{"compound": "subsurface interstitial O under the Si-terminated C49-TiSi2(021) surface", "system": "axes a < c < b, the most weakly bound atom of an adsorbed layer of 9.8 O atoms/nm² (8 per cell), with the others left on the surface, most stable site 2.37 to 4.73 Å deep", "method": "rev-vdW-DF2", "remark": "the real surface would probably be partly covered by its own adatoms; the layer reconstructs the surface, and other reconstructions may be lower; a whole plane shifted sideways, so it may depend on the slab's size", "max. host atom displacement (combined effect of all O in the cell) [angstrom]": 1.01, "host deformation energy E_def (per cell, all O atoms combined) [eV]": 5.12}
{"compound": "adsorbed F atom on the Mo(100) surface", "system": "F adlayer at 10.1 at./nm² (8 at./cell), energetically preferred site of the most weakly held atom, rest of the layer still on the surface", "method": "rev-vdW-DF2", "max. host atom displacement (combined effect of all F in the cell) [angstrom]": 0.23, "host deformation energy E_def (per cell, all F atoms combined) [eV]": 0.85}
{"compound": "TS for inward diffusion of O at Al-terminated Al3Ta(110)", "system": "between the most favorable site in the first 2.15 Å below the surface and the most favorable one 2.15–5 Å down, 1.4 O atoms/nm²", "method": "rev-vdW-DF2", "max. host atom displacement [angstrom]": 0.67, "E_strain(host) [eV]": 1.12}
{"compound": "adsorbed F atom on the Nb(110) surface", "system": "fluorine coverage of 1.6 nm⁻², most stable position", "method": "rev-vdW-DF2", "max. host atom displacement [angstrom]": 0.10, "E_strain(host) [eV]": 0.06}
{"compound": "sub-surface interstitial O below Co(0001) in its ferromagnetic state", "system": "O coverage 4.2 atoms/nm² (2 per cell), most weakly bound atom at its most stable subsurface site within 2.15 Å of the surface, the rest staying adsorbed", "method": "rev-vdW-DF2", "max. host atom displacement (combined effect of all O in the cell) [angstrom]": 0.29, "host deformation energy E_def (per cell, all O atoms combined) [eV]": 1.11}
{"compound": "interstitial oxygen just below the palladium (111) surface", "system": "O coverage 10.1 atoms/nm² (6 per cell), most weakly bound atom at its most stable subsurface site within 2.15 Å of the surface, the rest staying adsorbed", "method": "rev-vdW-DF2", "remark": "a host atom moved far off its site; metastable, as a structure with a displaced host atom lies lower", "max. host atom displacement (combined effect of all O in the cell) [angstrom]": 1.36, "host deformation energy E_def (per cell, all O atoms combined) [eV]": 2.29}
{"compound": "TS for inward diffusion of N at Al-terminated NiAl(100)", "system": "most weakly bound N adatom at a coverage of 10.6 atoms/nm² (7 per cell), the rest remaining adsorbed, between its most stable surface site and its most stable subsurface site within 2.15 Å of the surface", "method": "rev-vdW-DF2", "max. host atom displacement (combined effect of all N in the cell) [angstrom]": 1.02, "host deformation energy E_def (per cell, all N atoms combined) [eV]": 1.99}
{"compound": "subsurface interstitial F under the Ru(10-11) surface", "system": "1.5 F atoms/nm², most stable site up to 2.15 Å deep", "method": "rev-vdW-DF2", "max. host atom displacement [angstrom]": 0.35, "E_strain(host) [eV]": 2.65}
{"compound": "transition state for inward diffusion of S at TiSi(210) with mixed Si/Ti termination", "system": "axes b < c < a, 1.0 S atoms/nm², between its most stable site up to 2.15 Å deep and that 2.15 to 4.3 Å deep", "method": "rev-vdW-DF2", "remark": "the saddle leads to a state with a displaced host atom", "max. host atom displacement [angstrom]": 1.11, "E_strain(host) [eV]": 3.35}
{"compound": "TS for inward diffusion of P into Si-terminated tetragonal WSi2(112)", "system": "between the most favorable site in the first 2.15 Å below the surface and the most favorable one 2.15–4.3 Å down, 1.2 P atoms/nm²", "method": "rev-vdW-DF2", "remark": "the saddle leads to a state with a displaced host atom", "max. host atom displacement [angstrom]": 1.09, "E_strain(host) [eV]": 5.14}
{"compound": "the transition state for diffusion of S into the Si-terminated NbSi2(10-12) surface", "system": "1.0 S atoms/nm², between its most stable site up to 2.15 Å deep and that 2.15 to 4.3 Å deep", "method": "rev-vdW-DF2", "remark": "the saddle leads to a state with a displaced host atom", "max. host atom displacement [angstrom]": 1.15, "E_strain(host) [eV]": 3.72}
{"compound": "transition state for inward diffusion of C at Ti5Si3(0001) with mixed Si/Ti termination", "system": "between the most favorable site in the first 2.15 Å below the surface and the most favorable one 2.15–4.3 Å down, 2.1 C atoms/nm²", "method": "rev-vdW-DF2", "max. host atom displacement [angstrom]": 0.55, "E_strain(host) [eV]": 1.30}
{"compound": "atomic P on the W(100) surface", "system": "1.2 P atoms/nm², most stable site", "method": "rev-vdW-DF2", "max. host atom displacement [angstrom]": 0.41, "E_strain(host) [eV]": 0.37}
{"compound": "subsurface interstitial S under the Sc-terminated ScSi(010) surface", "system": "axes c < a < b, 1.7 S atoms/nm², most stable site 2.15 to 4.3 Å deep", "method": "rev-vdW-DF2", "remark": "metastable, as a structure with a displaced host atom lies over 1 eV lower", "max. host atom displacement [angstrom]": 0.27, "E_strain(host) [eV]": 1.05}
{"compound": "the transition state for diffusion of P into the Pt(111) surface", "system": "2.1 P atoms/nm², between its most stable site on the surface and that up to 2.15 Å deep", "method": "rev-vdW-DF2", "remark": "the highest saddle may be that of a move along the surface", "max. host atom displacement [angstrom]": 1.41, "E_strain(host) [eV]": 2.48}
{"compound": "subsurface interstitial N under the Al-terminated Al3Ti(110) surface", "system": "1.4 N atoms/nm², most stable site 2.15 to 5 Å deep", "method": "rev-vdW-DF2", "max. host atom displacement [angstrom]": 0.15, "E_strain(host) [eV]": 0.23}